Calculated properties

YHf3N4 (P6_3/mmc), (10-12) slab by r2SCAN => E_surf 1.9 J m-2
Cu2BeSnTe4 (I-4), (102) slab by r²SCAN+rVV10 (remark: may be polar) => E_surf 0.6 J m-2
HgXe7I8F56 (C2/m), (110) slab by r²SCAN+rVV10 => E_surf 0.2 J m-2
schafarzikite-type NiSb2O4, (210) slab by r2SCAN => E_surf 0.5 J m-2
YGe3 (Cmcm), (150) slab by r2SCAN => E_surf 1.0 J m-2
Nd3Ir (Pnma), (011) surface by r2SCAN => E_surf 0.9 J m-2
Pd4Ag3 (Immm), (015) slab by r2SCAN => E_surf 1.4 J m-2
AgZnGaSe3 (Cc), (010) slab by r2SCAN => E_surf 0.4 J m-2